DFT results

PBEsol gives LuGaO3 (space group P3m1) (-3.6% biaxial strain in the (0001) plane, other dimensions held) a total (electronic + ionic) dielectric constant of 12.5.
PBE predicts that Cu3TeS3Cl (space group R3m) ((11-20)-plane biaxial strain: +0.5%) (remark: doubtful) has a total (electronic + ionic) dielectric constant of 13.5.
PBEsol gives KInTe2 (space group I4/mcm) (same cell size and shape as TlInTe2) (remark: doubtful) a total (electronic + ionic) dielectric constant of 12.4.
PBE gives ordered Ga0.5Al0.5N (space group P3m1) a total (electronic + ionic) dielectric constant of 9.8.
PBEsol gives TiO2 (titanium dioxide) (space group P42/mnm) (same cell size and shape as GeO2) a total (electronic + ionic) dielectric constant of 83.7. As measured, unstrained TiO2 (rutile, P42/mnm) has a static permittivity of 100 (static).
r2SCAN gives ordered Sn0.25Si0.75C (space group P-43m) (ε_[111] = -3.6%, uniaxial) a total (electronic + ionic) dielectric constant of 10.9.
r2SCAN+D3(BJ) predicts that SrCa2F6 (space group I4/mmm) ((001)-plane biaxial strain: -1%) has a total (electronic + ionic) dielectric constant of 6.8.
PBEsol gives PbFCl-type SrFBr a total (electronic + ionic) dielectric constant of 9.0.